DFT results

- hafnium cobalt oxide Hf3CoO (No. 63): PET-OMat-S (machine-learned potential) average volume per atom 15.7 Å^3/atom
- GaIn5As3Sb3 (Pmm2), on the lattice of GaIn5P3Sb3: HSE06 calculated bandgap 0.46 eV
- MgIrSn2 intermetallic (No. 63): HSE06 (remark: doubtful: it includes the strain energy of another functional's geometry) E_f -0.43 eV/atom
- KBeP (P63/mmc): revTPSS calculated bandgap 1.16 eV
- LaInCdTeSe2 (No. 6): PBEsol average volume per atom 31.6 Å^3/atom
- lanthanum thallium sulfide LaTlS2 (No. 166), at the lattice parameters of LaTlSe2: PBEsol electron effective mass 0.92 m_e
- hafnium molybdenum nitride HfMoN2 (No. 187), 4 GPa: r2SCAN lattice constant a 3.141 Å, c-axis lattice parameter 10.19 Å, volumetric mass density 11.53 g/cm3, mean NN distance 2.183 Å, minimum first-shell distance around Mo 2.195 Å, longest Mo bond length in the first coordination shell 2.227 Å
- TaW2SiMo2 (No. 139): HSE06 D(E) averaged from about 0.4 eV below to about 0.4 eV above EF 0.528 states/eV per atom
- magnesium gallium tin nitride MgGa2SnN4 (No. 38): r2SCAN median of the optical transition energies 6.693 eV, energy per atom referenced to the I-42m atomic arrangement 63.45 meV/atom
- La2AgAuO4 (P-1), +2% uniaxial strain along [010]: HSE06 electron effective mass 0.59 m_e
- Li2CaAg2As2 (R-3m), +1.5% uniaxial strain along [0001]: r2SCAN mean lateral strain ε_lat -0.121 %
- Mg4PtCu3 intermetallic (No. 123): r²SCAN-L E_f -0.30 eV/atom
- BaPbAl4Se4Te4 (C222), on the lattice of BaCaAl4Se4Te4: PBEsol median of the optical transition energies 4.216 eV
- ScPdSn (P-62m), -1% uniaxial strain along [0001]: LAK D(E) averaged from about 0.2 eV below to about 0.2 eV above EF 0.304 states/eV per atom
- HfCoGa5 intermetallic (No. 123): PBEsol+DMFT calculated bandgap 0.00 eV
- LuNbO4 (I41/amd): DD-r²SCANH calculated bandgap 6.63 eV
- Ba4SbTe2Cl (I4/mmm): r2SCAN average volume per atom 42.5 Å^3/atom
- Ti5NbAl2C4 (P3m1): PBEsol lattice constant a 3.064 Å, c-axis lattice parameter 18.52 Å, volumetric mass density 4.788 g/cm3, mean NN distance 2.227 Å
- Pd3Ni3Ag2AuSn6 (No. 146), -1% biaxial strain parallel to (10-10): r2SCAN average volume per atom 17.9 Å^3/atom
- ordered Hf0.5Zr0.5C (No. 123): r2SCAN lowest Γ-point phonon frequency excluding acoustic modes (imaginary reported as negative) 179.7 cm^-1
- Pt4NiAg intermetallic (No. 123), FM spin arrangement: optB86b-vdW+SOC D(E) averaged from about 0.4 eV below to about 0.4 eV above EF 1.182 states/eV per atom, maximum local spin moment 0.610 μB, max. abs. orbital moment on a single atom 0.052 μB
- NaNbS2 (P-6m2), -3% biaxial strain in the (0001) plane: HSE06 perpendicular strain ε⊥ along the (0001) normal 1.415 %
- La3Cu intermetallic (No. 63): PET-OMat-S (machine-learned potential) average volume per atom 30.5 Å^3/atom
- CaF2-type nickel disilicide, -1.5% biaxial strain parallel to (001): GFN1-xTB (tight binding) (remark: without LO-TO splitting) top zone-centre optical mode 208 cm^-1
- Hf3Au5 (P4/mmm): PBEsol average volume per atom 18.1 Å^3/atom
- Co5Ni2 intermetallic (No. 12): SevenNet-0 (machine-learned potential) K0 160 GPa
- ordered Hf0.5Ti0.5TaSi4 (No. 3), sheared by +4.5% between the [001] and [010] axes: rev-vdW-DF2 D(E) averaged from about 0.4 eV below to about 0.4 eV above EF 0.283 states/eV per atom, energy relative to the unstrained structure 9.213 meV/atom, shear stress 4.383 GPa
- NaSrHgBi intermetallic (No. 216), -3% biaxial strain parallel to (001): HSE03 electron effective mass 0.19 m_e
- SnGe3Si6 (I-4m2): GFN1-xTB (tight binding) average volume per atom 23.5 Å^3/atom
- Li4HF3 (No. 221): PBEsol E_f -2.32 eV/atom
- cadmium tin sulfide CdSnS (No. 156), -1.2% biaxial strain parallel to (0001): PBEsol D(E) averaged from about 0.2 eV below to about 0.2 eV above EF 0.329 states/eV per atom, mean magnitude of the group velocity on the Fermi surface 8.033 10⁵ m/s, energy relative to the unstrained structure 1.221 meV/atom, mean biaxial stress (tension positive) -0.666 GPa
- titanium manganese oxide TiMnO4 (No. 14): optB88-vdW net magnetization 0.00 μB/atom